First-principles data

We ran rMS-RPBEl on the tetragonal AuPtFe2(110) surface in P4/mmm (film thickness 5.7 Å) and found that its work function is 4.72 eV. We ran r²SCAN on a (100)-oriented slab of Sc2Te (approx. thickness 8 Å, In instead of the outermost Sc) and found that its N(E) within ~0.2 eV of EF is 0.725 states/eV per atom. We ran r2SCAN+D3(BJ) on phosphorus replacing sulfur in monoclinic TaHfS2Se2 in C2/m (1 out of 12) and found that its N(E) within ~0.4 eV of EF is 0.341 states/eV per atom. When a neutral selenium vacancy (site 1 of 2) in tetragonal ZnY4Se3 in I4/mmm (vs. pure elements, 32 atoms/cell) is calculated with MACE-MPA-0 (machine-learned potential), the formation enthalpy is 4.06 eV. We ran PBEsol on the tetragonal Al3B2As5(100) surface in I-4m2 (film thickness 3.7 Å) and found that its surface energy γ is 0.65 J/m2. We ran PBEsol on a neutral scandium vacancy in tetragonal CuIrSc2 in P4/mmm (supercell size: 32 atoms) and found that its N(E) within ~0.4 eV of EF is 0.576 states/eV per atom. We ran r²SCAN on the tetragonal AuRhFe2(100) surface in I4/mmm (film thickness 5.7 Å) and found that its surface energy γ is 2.05 J/m2. We ran r²SCAN on cubic Ni4PtHf in F-43m and found that its unit-cell parameter a is 6.699 Å.